Computed values

crystal	case	method	remark	local magnetic moment in the atomic spheres of the Cl at 74.79 fs [Bohr magnetons]	local magnetic moment in the atomic spheres of the Cl at 89.89 fs [Bohr magnetons]
initially bare amorphous HfO2, then modified (O replaced by 2 Cl: 0.8 per nm²)	recoil ejection of Cl from the surface, kick along the outward normal to the Cl atom, which has 2 Cl-Hf bonds to the surface and lies 0.44 Å below the highest atom, 1.19 nm² cell at 0 K, one trajectory after a recoil of 7.342 eV	r²SCAN molecular dynamics	the fragment may still share charge with the slab where its flight was stopped; a learned potential made the glass	0.00	0.16